DFT results

[PET-OMat-S (machine-learned potential)] ordered Sc0.75In0.25N [Cmmm], -2.4% isotropic strain within the (001) plane: energy relative to the unstrained cell = 18.15 meV/atom, mean in-plane stress, positive in tension = -10.55 GPa
[MACE-MPA-0 (machine-learned potential)] ScTaO4 [Cmmm], -3% biaxial strain in the (100) plane, other dimensions held: energy relative to the unstrained cell = 35.88 meV/atom, mean in-plane stress, positive in tension = -17.08 GPa
[GFN1-xTB (tight binding)] HfTi3O8 [P2], -1% uniaxial strain along [001]: energy relative to the unstrained cell = 0.566 meV/atom, uniaxial stress, positive in tension = -1.927 GPa
[DFT-PBE] Cs5Sr2As3 [I4/mmm], +0.75% isotropic strain within the (100) plane: energy relative to the unstrained cell = 0.327 meV/atom, mean in-plane stress, positive in tension = 0.179 GPa
[DFT (LDA)] InGa2As2Sb [P3m1], -1% isotropic strain within the (10-10) plane: energy relative to the unstrained cell = 1.976 meV/atom, mean in-plane stress, positive in tension = -1.202 GPa
[DFT (LDA)] In5Ga3Te3Se5 [Cm], uniaxial strain ε = -1% along [010]: energy relative to the unstrained cell = 0.571 meV/atom, uniaxial stress, positive in tension = -0.647 GPa
[PET-OMat-S (machine-learned potential)] AuCdSb [F-43m], uniaxial strain ε = +1.2% along [001]: energy relative to the unstrained cell = 0.146 meV/atom, uniaxial stress, positive in tension = 0.143 GPa
[EAM (force field)] TaAg3 [Pm-3m], uniaxial strain ε = -1.5% along [111]: energy relative to the unstrained cell = 2.053 meV/atom, uniaxial stress, positive in tension = -2.601 GPa